near-interface V_Al, SiO2 on the polar faces of Al0.25Ga0.75N, distance into Al0.25Ga0.75N from interface 1 of 3.1 Å, interface 1 being the metal-polar (0001) face of Al0.25Ga0.75N against SiO2, neighbours 4 N; TASK (remark: one site in one model; not converged with the cell's size; the same calculation in HSE06 missed its lab check); Fermi level position above the Al0.25Ga0.75N VBM where the stable charge state changes between -1 and -2: 1.29 eV
substitutional Sb at the Si dangling-bond site (three N neighbours) near the interface between Si3N4 and the polar faces of Al0.25Ga0.75N, a-Si3N4/Al0.25Ga0.75N(000-1) N-face, interface 2, 5.1 Å into the a-Si3N4; TASK (remark: one site in one model; one charge is only metastable; the glass itself may hold the carrier; its depth differs with its charge; the same calculation in HSE06 missed its lab check); Fermi level position above the Al0.25Ga0.75N VBM where the stable charge state changes between +1 and 0: 0.47 eV
nitrogen vacancy near the Al2O3/Al0.25Ga0.75N(0001) interface, depth 4.0 Å in the Al0.25Ga0.75N, Ga-polar (0001) face against Al2O3, interface 1; r2SCAN (remark: one site in one model; a metastable level in HSE06; the same calculation in HSE06 missed its lab check); Fermi level position above the Al0.25Ga0.75N VBM where the stable charge state changes between +3 and +2: 0.01 eV; Fermi level position above the Al0.25Ga0.75N VBM where the stable charge state changes between +2 and +1: 0.07 eV